Formula, Space group, Case, Functional, Remark, Density of states within about 0.4 eV of the Fermi energy [states/eV per atom]
NiIn2, I4/mcm, "Pt substituting for Ni, 1 in 8", DFT-PBEsol, -, 0.479
half-Heusler MgCuSn, -, "Li-for-Mg substitution, site fraction 1/8", DFT-PBEsol, -, 0.345
diamond-cubic Ge, Fd-3m, "neutral F interstitial, 32-atom cell", DFT-PBEsol, -, 0.112
LiYAlSi2, Imm2, "neutral Li-on-Al antisite, 35-atom cell", DFT-PBE, -, 0.445
LaPt5, P6/mmm, -, SCAN, -, 0.597
D019 ZrNi3, P6_3/mmc, -, DFT-r2SCAN, -, 0.334
Li7Mg, P-6m2, "Ag-for-Mg substitution, site fraction 1/6", DFT-PBE, -, 0.447
RuNiAgAl2, I4mm, "Ir-for-Ru substitution, site fraction 1/5", DFT-r2SCAN, -, 0.395
Sn4SiGe3, Pm, "neutral Ge vacancy (site 3 of 3), 32-atom cell", DFT (LDA), -, 0.263
Ti3CoPd2Ge3, Amm2, -, DFT (LDA), -, 0.756
TiMoS2Se2, P-6m2, "Sc substituting for Ti, 1 in 4", PBE+D3(BJ), -, 0.209
W2MoSi6, Fmmm, "neutral antisite Mo on the Si sublattice (next to 3 Mo, 5 Si and 2 W), 27-site supercell", DFT-PBE, doubtful, 0.332